DFT results

crystal & space group & case & method & work function [eV] \\
\hline
BaTh3Si4(0 0 1) & Pmmn & - & PBE & 2.2 \\
Er5Pt3(0001) & P63/mcm & - & r²SCAN & 2.9 \\
LaY & P63/mmc & (10-12) surface & PBE & 3.0 \\
Nb3Rh2In2(0 0 1) & I4/mmm & - & r2SCAN+rVV10 & 4.4 \\
PdPtIn(1 0 0) & C2/m & - & r²SCAN & 4.4 \\
RaNiSi(1 0 0) & C2/m & spin-unpolarized & r²SCAN & 1.9 \\
BaAuAs(10-12) & P63/mmc & - & r2SCAN+rVV10 & 3.1 \\
BaPdPb(1 0 1) & Pnma & - & r²SCAN & 2.1 \\
LaPdGe2 & Cmcm & (131) surface & r²SCAN & 3.9 \\
SrPtAl & Pnma & (001) surface & r²SCAN & 2.5 \\
LaOsGe & P4/nmm & (001) surface & r²SCAN & 2.1 \\
NbIrGe(1 0 1) & Pnma & - & r²SCAN & 4.2 \\
BaAl4(1 0 1) & I4/mmm & - & r²SCAN & 2.4 \\
BaAu2 & P6/mmm & (10-12) surface & r²SCAN & 2.9 \\
AcNiGe(0 0 1) & P4/nmm & spin-unpolarized & r²SCAN & 2.3 \\
Nb5Ga4(10-12) & P63/mcm & - & r²SCAN & 4.0 \\
Ba2Sb(1 0 1) & I4/mmm & - & r2SCAN+rVV10 & 2.4 \\
AcBeSi & I41md & (110) surface & r²SCAN & 3.0 \\
CaAg(1 5 0) & Cmcm & - & r²SCAN & 3.0 \\
half-Heusler YbPdBi(1 1 0) & - & - & r2SCAN+rVV10 & 3.9 \\
Ca2SmMg4Ge4 & Immm & (110) surface & r²SCAN & 2.2 \\
Ni2Ge & Pnma & (013) surface, no spin & r²SCAN & 4.9 \\
ZrTe5 & Cmcm & (041) surface & PBE & 4.7 \\
CsPt2P2 & C2/m & (111) surface & r²SCAN & 3.7 \\